B3LYP-D4/C-PCM with no outer waters predicts that aqueous [WO3(C2H4NO2)(C2H5NO2)]⁻ (distorted octahedral, singlet, ligand bound by 1 amine N and 2 carboxyl O, protonated at amine N; ligand, in any protonation state: glycinate) has a r(N–H) for the most positive H of 1.027 Å, a ZPVE of 424.7 kJ mol⁻¹ and a number of atoms directly bonded to the tungsten atom of 6.
B3LYP-D4/C-PCM with no outer waters predicts that WO$_{3}$(C$_{2}$H$_{4}$NO$_{2}$)$_{2}$²⁻ (aq) (distorted octahedral, singlet, ligand bound by 2 amine N and 1 carboxyl O; ligand, in any protonation state: glycinate) has a r(N–H) for the most positive H of 1.021 Å, a ZPVE of 392.9 kJ mol⁻¹ and a number of atoms directly bonded to the tungsten atom of 6.